| Compound | Method | E_v(AlAs) - E_v(Sb2Te2Se) [eV] | E_c(AlAs) - E_c(Sb2Te2Se) [eV] |
|---|---|---|---|
| F-43m AlAs (110)/R-3m Sb2Te2Se (0001) junction | r²SCAN+rVV10 with HSE06 band edges | -0.652 | 1.12 |